When the (11-20) surface of Sc2O (space group P-3m1) (6.4 Å film) is calculated with LDA, the E_vac − E_F is 2.54 eV. We ran HSE06 on the (0001) surface of PdAu₈Zn₆ (space group R-3) (10.6 Å film) and found that its E_vac − E_F is 4.79 eV. When the (010) surface of TiW₂NbO₈ (space group Imm2) (6.9 Å film) is calculated with PBEsol, the E_vac − E_F is 5.15 eV. We ran PBEsol on a (100)-oriented film of ScGeTe (about 10 Å thick (on the ordered crystal's own axes), with S for the outermost Te) and found that its E_vac − E_F is 4.23 eV. When a (100)-oriented film of Y₄Ru₃Ni (about 7 Å thick ({110} on the underlying cubic axes), with Pd for the outermost Ni) is calculated with PBEsol, the E_vac − E_F is 3.90 eV. We ran HSE03+SOC on the (010) surface of Ag₃SeF₂ (space group Immm) (5.2 Å film) (remark: doubtful) and found that its E_vac − E_F is 5.54 eV. We ran HSE06 on the (110) surface of NiCuAl₂ (space group Fm-3m) (8.2 Å film) and found that its E_vac − E_F is 4.78 eV. We ran r²SCAN+SOC on the (110) surface of Ti₂RuAu (space group P4/mmm) (6.4 Å film) and found that its E_vac − E_F is 4.33 eV. We ran r²SCAN+SOC on the (100) surface of Zr2ZnIn (space group I4/mmm) (6.5 Å film) and found that its E_vac − E_F is 3.76 eV. We ran MS0 on the (110) surface of Ti₄CuGa₅ (space group P4/m) (17.5 Å film) and found that its E_vac − E_F is 3.58 eV. We ran HSE06 on the (101) surface of ThFe2Ge2 (space group I4/mmm) (3.8 Å film) and found that its E_vac − E_F is 4.53 eV. When the (110) surface of Pd₄AgO₈ (space group C2/m) (5.2 Å film) is calculated with r2SCAN, the E_vac − E_F is 6.26 eV. When a two-dimensional (2D) nanosheet of scandium monochloride (space group R-3m) (2 layers) is calculated with r²SCAN+D3(BJ), the E_vac − E_F is 4.43 eV. We ran PBEsol on the (11-20) surface of ZnIr₂Sn₂ (space group P-3m1) (8.7 Å film) and found that its E_vac − E_F is 4.73 eV. We ran HSE06 on the (010) surface of FePd₆Au₅ (space group Cmmm) (6.0 Å film) and found that its E_vac − E_F is 5.18 eV. We ran HSE06 on the (101) surface of Ca₅Ag₄Zn (space group P4/mmm) (3.6 Å film) and found that its E_vac − E_F is 3.05 eV. When the (100) surface of Sr₂TaO₄ (space group I4/mmm) (10.0 Å film) is calculated with r2SCAN, the E_vac − E_F is 2.79 eV. When the (11-20) surface of PdNi₇ (space group R-3m) (6.3 Å film) is calculated with r2SCAN, the E_vac − E_F is 4.45 eV. When the (110) surface of AuCu4 (space group I4/mmm) (7.7 Å film) is calculated with HSE06, the E_vac − E_F is 4.61 eV. We ran vdW-DF2 on a (001)-oriented film of Ta₅Mo₂ (about 14 Å thick ({310} on the underlying cubic axes), with Hf for the outermost Ta) and found that its E_vac − E_F is 3.80 eV. We ran r2SCAN on a (100)-oriented film of Ir₃Co (about 8 Å thick, with Rh for the outermost Co) (remark: doubtful) and found that its E_vac − E_F is 5.40 eV. When the (010) surface of IrSnTe₄ (space group C2/m) (6.1 Å film) is calculated with r2SCAN, the E_vac − E_F is 4.98 eV. When the (110) surface of VNi₂Zn (space group P4/mmm) (9.0 Å film) is calculated with HSE06, the E_vac − E_F is 4.43 eV. When the (110) surface of AuSn₅P₄ (space group I4/mmm) (11.1 Å film) is calculated with HISS, the E_vac − E_F is 4.64 eV. We ran optPBE-vdW on the (010) surface of CoGa₂ (space group Fddd) (6.5 Å film) and found that its E_vac − E_F is 4.72 eV. We ran HSE06 on the (001) surface of CaIrGa₄ (space group Pmma) (13.8 Å film) and found that its E_vac − E_F is 3.31 eV. We ran HSE06 on the (010) surface of TiCu3O4 (space group Cm) (4.4 Å film) and found that its E_vac − E_F is 5.45 eV. When a (001) film of La2Au4Ag3 (about 7 Å thick (on the ordered crystal's own axes), with Pt for the outermost Au) is calculated with HSE06, the E_vac − E_F is 3.91 eV. We ran PBEsol on a (100)-oriented film of CaIrP (about 8 Å thick (on the ordered crystal's own axes), with Sr for the outermost Ca) and found that its E_vac − E_F is 3.24 eV. When the (10-10) surface of NaLiNb₂Se₄ (space group P-3m1) (9.1 Å film) is calculated with r2SCAN, the E_vac − E_F is 4.32 eV. When the (110) surface of LaTa₂Fe₃ (space group P4/mmm) (6.4 Å film) is calculated with r²SCAN+rVV10, the E_vac − E_F is 3.69 eV. When the neutral F vacancy (V_F) (site 1 of 6) in a sheet of ZnBi₂F₁₂ (30-atom cell) is calculated with LDA (remark: doubtful), the E_vac − E_F is 8.94 eV.